DFT results

At the r²SCAN+rVV10 level, the (120) surface of Zn3BeS4 (Pmn21) shows a surface formation energy of 0.7 J m⁻². At the r²SCAN level, a (011) slab of Al6 F19 (P1) (remark: may be polar) shows a surface formation energy of 0.9 J m⁻². At the r²SCAN level, a (111) slab of Ag2 Ir2 O7 (Fd-3m) shows a surface formation energy of 1.2 J m⁻². According to r²SCAN, a (001) slab of As1 N1 Sr3 (Pnma) has a surface formation energy of 0.7 J m⁻².